Calculations on the germanium self-interstitial (Ge_i) in zinc blende SiGe [F-43m, no. 216] (ordered compound, not a random alloy, M_tot(q = +1) = 1 μB, M_tot(q = 0) = 0 μB, q = +1 in a local, not global, energy minimum) with HISS (remark: one charge is never the lowest (negative U); the same atoms are lower as another defect; such values missed their lab check) yield a relaxation energy (charge +1, from the geometry of charge 0) of 0.33 eV and a relaxation energy (charge 0, from the geometry of charge +1) of 0.41 eV.

With HISS, we obtain for a niobium-for-silicon substitution (Nb_Si) in alpha-quartz silica (spin state with total moment 0 μB for defect charge +1 and 1 μB for defect charge 0) (remark: such values missed their lab check) a relaxation energy (charge +1, from the geometry of charge 0) of 1.56 eV, a Huang Rhys factor (charge +1, from the geometry of charge 0) of 40, an effective phonon energy (charge +1, along the +1/0 configuration coordinate) of 33 meV, a relaxation energy (charge 0, from the geometry of charge +1) of 1.43 eV, a Huang Rhys factor (charge 0, from the geometry of charge +1) of 35 and an effective phonon energy (charge 0, along the +1/0 configuration coordinate) of 34 meV.

Calculations on Ga on N's site in wurtzite GaN [P63mc] (net spin 1 μB at charge +3 and 2 μB at charge +2, in a metastable form at charge +2) with r2SCAN meta-GGA (remark: one charge is never the lowest (negative U); a lower electronic state was found; such values missed their lab check) yield a relaxation energy (charge +3, from the geometry of charge +2) of 0.59 eV and a relaxation energy (charge +2, from the geometry of charge +3) of 1.48 eV.

With r2SCAN meta-GGA, we obtain for an interstitial hydrogen atom paired with an interstitial nitrogen atom (H_i–N_i) in monoclinic hafnia [P21/c, no. 14] (spin state with total moment 1 μB for defect charge +1 and 0 μB for defect charge 0, metastable form of the defect at charge 0) (remark: one charge is never the lowest (negative U); such values missed their lab check) a relaxation energy (charge +1, from the geometry of charge 0) of 1.23 eV, a Huang Rhys factor (charge +1, from the geometry of charge 0) of 32, an effective phonon energy (charge +1, along the +1/0 configuration coordinate) of 33 meV, a relaxation energy (charge 0, from the geometry of charge +1) of 1.41 eV, a Huang Rhys factor (charge 0, from the geometry of charge +1) of 36 and an effective phonon energy (charge 0, along the +1/0 configuration coordinate) of 35 meV.